crystal & symmetry & case & method & result \\
\hline
Cd4SnTe5 & I4/mmm & - & DFT (r2SCAN) & lowest q = 0 optical phonon frequency ν_opt (minus sign if imaginary) 27.19 1/cm \\
ordered BeZn₀.₅Hg₀.₅S₂ & P-42m & -1% (001) biaxial strain & DFT (r2SCAN) & lowest q = 0 optical phonon frequency ν_opt (minus sign if imaginary) 67.82 1/cm; average electronic part of the relative permittivity 5.932; n_avg (long-wavelength limit, mean over directions) 2.436; Δn (n_e − n_o) 0.085 \\
Zr₂PbGeS₆Se₂ & Cm & pressurized to 3 GPa & rVV10 & lowest q = 0 optical phonon frequency ν_opt (minus sign if imaginary) 37.96 1/cm \\
Cu3Sn4 & C2/m & - & DFT (PBEsol) & lowest q = 0 optical phonon frequency ν_opt (minus sign if imaginary) 63.97 1/cm \\